Computed values

* BiPt2Zr2 (P4/mbm): r2SCAN σ_abs/V for a small spherical nanoparticle in water at λ = 400–700 nm 14 μm²/μm³, σ_abs/V for a small spherical nanoparticle in water at λ = 700–1350 nm 3.7 μm²/μm³
* Mg4FeO5 (P-1): r2SCAN+U hole effective mass along the a axis 13 m0, hole effective mass along the b axis 28 m0
* TlAg2RhF8 (P2/m): r2SCAN shifted to the HSE06 gap refractive index at 589 nm in a direction 38° from the a axis 1.93, index of refraction for b-polarized light (589 nm) 2.20, n (λ = 589 nm, E at 40° to c) 2.33
* Pu3CoRb2O12 (R-3m): r2SCAN shifted to the HSE06 gap calculated absorption onset energy minus bandgap 0.21 eV, threshold energy for direct absorption of 10 per micrometer 2.87 eV, direct optical absorption coefficient α at λ = 589 nm 0.00 per μm, η_max of an ideal 0.5 μm thick solar cell (direct transitions only) 12.0 %
* InAg4Sr2Ge3 (P-4m2): r2SCAN CIELAB lightness 78, CIE a* 8, CIELAB b* (+ yellow, − blue) 21, colour coordinate C* (CIELAB) 23
* Pu3K3GeS8 (R-3m): r2SCAN+rVV10 atomic volume 27 Å³ per atom
* Pd3Sn2 (Ibam): r2SCAN ε″ (interband, 3 eV) 12, ε″ (interband, 5 eV) 5.8
* GaMn3Ti4 (P4/mmm): r2SCAN magnetic moment per atom 0.2 μB per atom
* Ga7CoLa2 (P-4m2): r2SCAN average Bader volume per La atom 22.8 Å3, average Bader volume per Co atom 17.0 Å3, average Bader volume per Ga atom 19.0 Å3
* Au3BaP (Cmcm): r2SCAN n(Ba 5p) per atom summed over filled states 6.0, Ba 5p-band center vs. E_F (occupied states) -13.35 eV, n(Au 5d) per atom summed over filled states 9.7, Au 5d-band center vs. E_F (occupied states) -4.36 eV, n(P 3p) per atom summed over filled states 4.1, P 3p-band center vs. E_F (occupied states) -3.62 eV
* In5RbBr6 (C2/m): r2SCAN + SOC magnitude of the valence-band spin splitting 0.00 meV, linear-in-k valence-band spin-splitting parameter 0.00 eV Å, CB spin splitting 0.00 meV, spin-splitting parameter α of the conduction band 0.00 eV Å
* AlBa3S4Br (Pnma): r2SCAN+rVV10 electric field gradient (EFG) V_zz at aluminum nuclei -1.00 ×10²¹ V/m², EFG asymmetry parameter η at the Al site 0.19, absolute value of the nuclear quadrupole coupling constant of aluminum 3.54 MHz, highest-frequency Al NQR line 1.06 MHz, electric field gradient (EFG) V_zz at bromine nuclei 4.50 ×10²¹ V/m², EFG asymmetry parameter η at the Br site 0.85
* Y3Pd2Ag (Cmmm): r2SCAN n(Y 4d) per atom summed over filled states 2.0, Y 4d-band center vs. E_F (occupied states) -2.18 eV, n(Pd 4d) per atom summed over filled states 9.3, Pd 4d-band center vs. E_F (occupied states) -3.34 eV, n(Ag 4d) per atom summed over filled states 9.7, Ag 4d-band center vs. E_F (occupied states) -5.41 eV
* C14H14Cl2CoN4 (P21): r2SCAN+rVV10 depth of the other spin channel's band edge below the valence band maximum 0.81 eV, energy of the other spin channel's band edge above the conduction band minimum 1.44 eV
* RuCoLaB2 (I-4m2): r2SCAN reflectance at 450 nm 37 %, reflectance at 550 nm 47 %, reflectance at 633 nm 48 %, reflectance at 650 nm 49 %
* Mg2Ba2RbF9 (R3m): r2SCAN shifted to the HSE06 gap long-wavelength limit of the optical refractive index n_∞ 1.51, ion-clamped dielectric constant 2.27, 589 nm refractive index 1.51, birefringence in the long-wavelength limit 0.002, double refraction for 589 nm light 0.002, ν_d 100
* Mg3Ag4Al2 (C2/m): r2SCAN CIELAB lightness 88, CIE a* -1, CIELAB b* (+ yellow, − blue) -3, colour coordinate C* (CIELAB) 3
* Sr2Mg4Ga3Al (P-4m2): r2SCAN n(Ga 4s) per atom summed over filled states 1.6, Ga 4s-band center vs. E_F (occupied states) -5.96 eV, n(Ga 4p) per atom summed over filled states 3.3, Ga 4p-band center vs. E_F (occupied states) -1.59 eV, n(Al 3p) per atom summed over filled states 2.8, Al 3p-band center vs. E_F (occupied states) -1.98 eV
* BiSn2Ba (Cmcm): r2SCAN+rVV10 formation enthalpy -0.5 eV atom⁻¹
* Ti2Mg (Cmcm): r2SCAN shear modulus 42.8 GPa, Young modulus 108 GPa, negative ratio of transverse to axial strain 0.27, density ρ 3.53 g cm⁻³, bulk modulus under hydrostatic loading 77.0 GPa, elastic anisotropy index Aᵁ 1.4
* Heusler GaVFe2: r2SCAN shear modulus 97.0 GPa, Young modulus 242 GPa, negative ratio of transverse to axial strain 0.25, density ρ 7.93 g cm⁻³, bulk modulus under hydrostatic loading 159 GPa, elastic anisotropy index Aᵁ 0.60
* ZnMgY3 (Cmcm): r2SCAN formation enthalpy -0.2 eV atom⁻¹
* L12 Co3Ti: r2SCAN elastic constant C11 223 GPa, elastic constant C12 190 GPa, elastic constant C44 141 GPa
* Co4Cu3CaO12 (Im-3): r2SCAN+U ħω_p 1.36 eV, root mean square (RMS) electron velocity on the Fermi surface 1.26 ×10⁵ m/s, ρ·λ 35.5 ×10⁻¹⁶ Ω m², spin polarisation of the current -37 %